Simulation summary

a Si dangling bond (backed by two Si and one O) near the interface of SiO2 on Si(001) (1.2 Å into the Si from interface 1, total charge 0, reaction: Si-H + H′2 → Si-H′ + HH′) was studied in HSE06 + transition-state theory with a kT/h prefactor (remark: one path at one site in one model; this method missed its lab check), where its lg(k$_{f}$/s⁻¹), ZPE-corrected, at 125 °C equals -13.9, its lg(k$_{f}$/s⁻¹), ZPE-corrected, at 400 °C equals -2.7, its common logarithm of the zero-point-corrected back-reaction rate in s⁻¹ at 125 °C equals -5.7 and its common logarithm of the zero-point-corrected back-reaction rate in s⁻¹ at 400 °C equals 2.1.
a Si dangling bond (backed by three Si) near the interface of SiO2 on Si0.75Ge0.25(001) strained to Si (0.8 Å into the Si0.75Ge0.25 from interface 2, total charge 0, reaction: Si-H → H in one of that atom's back bonds) was studied in RPBE + transition-state theory with a kT/h prefactor (remark: one path at one site in one model; the same calculation in HSE06 missed its lab check), where its lg(k$_{f}$/s⁻¹), ZPE-corrected, at 125 °C equals -7.0, its lg(k$_{f}$/s⁻¹), ZPE-corrected, at 400 °C equals 1.4, its common logarithm of the zero-point-corrected back-reaction rate in s⁻¹ at 125 °C equals 10.4 and its common logarithm of the zero-point-corrected back-reaction rate in s⁻¹ at 400 °C equals 11.7.